Si on Al's site next to interstitial H in θ-Al2O3 (C2/m) (charge +1, spin 1/2, on the Al site with 4 O at a mean 1.77 Å, about C1 symmetry, nucleus: O with 1 H at 1.41 Å and 3 Al at 1.80 to 1.94 Å, 1.41 Å from the atom with the most spin) was studied in HSE06 hybrid DFT (remark: this charge is never the stable one), where its oxygen-17 hyperfine interaction tensor eigenvalue closest to zero equals -116 MHz, its ¹⁷O HFC principal value A_ii (second largest in magnitude) equals -116 MHz, its principal component of A(¹⁷O) with the largest absolute value equals -214 MHz and its core spin-polarisation contribution to A_iso(¹⁷O) equals 25.7 MHz.